Calculated properties

1. Co7Pt in Fm-3m: DFT (r2SCAN) distance between nearest cobalt atoms 2.54 Å, closest Co–Pt contact distance 2.54 Å
2. hexagonal Al3HfTi3 in P6_3/m: DFT (r2SCAN) closest Ti–Al contact distance 2.69 Å, closest Hf–Al contact distance 2.84 Å
3. orthorhombic Au2Y3Zn3 in Cmcm: DFT (r2SCAN) distance between nearest zinc atoms 2.52 Å, closest Au–Zn contact distance 2.60 Å, closest Y–Zn contact distance 2.96 Å, closest Y–Au contact distance 3.06 Å
4. tetragonal Ag2InY2 in P4/mbm: DFT (r2SCAN) distance between nearest silver atoms 2.80 Å, closest Y–Ag contact distance 2.96 Å, closest Ag–In contact distance 3.08 Å